MoReTe4 (Cm) | PBE+D3(BJ) | shortest Re–X distance (X in the first shell): 2.654 Å | longest Re bond length in the first coordination shell: 3.389 Å